Crystal; Space group; Theory; Shear modulus [GPa]; Elastic modulus (E) [GPa]
BBaFO3Zn; P-6; r2SCAN+rVV10; 32; 88